Simulation summary

1. (010) MgZn6Ga2 surface [#71], 14.9 Å slab: hybrid DFT (HSE06) theoretical electronic band gap 0.00 eV
2. Mo3WO12 [Cm]: r²SCAN+rVV10 (remark: doubtful) hole eff. mass (directional harmonic avg.) 1.701 m_0
3. CaLaAg4Si4 [#123]: DFT (LDA) mean density of states in a window of roughly ±0.4 eV centred on EF 0.266 states/eV per atom
4. Sr2GaSiN [#11]: DFT (r2SCAN) average volume per atom 23.2 Å³/atom
5. Nb2WCN2 [#187]: SCAN mean density of states in a window of roughly ±0.4 eV centred on EF 0.230 states/eV per atom
6. (100) HfNiGe2 surface [#31], 5.8 Å slab: DFT (r2SCAN) mean distance to the closest neighbouring atom 2.459 Å, slab thickness between the outermost nuclei 4.473 Å, min. internuclear distance 2.267 Å
7. AuGaSe2 [Pna21]: hybrid DFT (HSE06) average volume per atom 25.6 Å³/atom
8. La4SOSe4 [#38]: hybrid DFT (HSE06) onset energy of strong light absorption (abs. coeff. 10/μm) 2.926 eV, 589 nm reflectivity 25.14 %, refractive index at a wavelength of 589 nm 3.011, optical extinction coefficient at a wavelength of 589 nm 0.009, refractive index at a wavelength of 193 nm 2.348, optical extinction coefficient at a wavelength of 193 nm 2.074
9. Pt3Cu2Al3 [#99]: DFT (r2SCAN) mean density of states in a window of roughly ±0.4 eV centred on EF 0.352 states/eV per atom
10. (11-20) VW3CN3 surface [#156], 4.3 Å slab: DFT (PBEsol) mean density of states in a window of roughly ±0.2 eV centred on EF 0.851 states/eV per atom
11. (100) CaPd2SiP surface [#107], 6.2 Å slab: DFT (PBEsol) workfunction 4.09 eV
12. HgZn5S3Te3 [#156], Te_i^{×}, 36 atoms per supercell, pure elements as reference: DFT (PBEsol) formation energy E_f 1.59 eV
13. ScMnCo2C [#10], Fe_Co, 1/12 substitution: DFT (PBEsol) lattice constant a 3.785 Å, unit-cell parameter b 3.786 Å, unit-cell parameter c 3.809 Å, average distance from the impurity site to the 2 nearest atoms 1.889 Å, change in average atomic volume 0.203 %
14. BaMg6Ag2 [#123], In_Mg (site 2 of 3), 4.17% In doping: r²SCAN-L mean density of states in a window of roughly ±0.4 eV centred on EF 0.492 states/eV per atom
15. Ni2Si [P-62m], In substituting for Si (11-fold site), 1 in 9: DFT (r2SCAN) lattice constant a 6.321 Å, unit-cell parameter c 2.904 Å, average distance from the impurity site to the 11 nearest atoms 2.642 Å, change in average atomic volume 4.350 %
16. Hf6FeGe2 [#157]: DFT (r2SCAN) lattice constant a 7.522 Å, unit-cell parameter c 3.461 Å